Simulation summary

Q: What does HSE06 on r2SCAN+rVV10 cells give for amorphous Zn2SiO4 (remark: a learned potential made the glass)?
A: The theoretical gap with tail states is 4.15 eV.